{"formula": "Cs2GeF6", "sg": "Fm-3m", "xc": "PBE", "mass per unit volume [g/cc]": 3.84, "decomposition energy (negative if stable) [meV per atom]": -101, "cohesive energy [eV atom⁻¹]": 4.11, "measured": "density 4.1 g/cm³ (I1_1)"}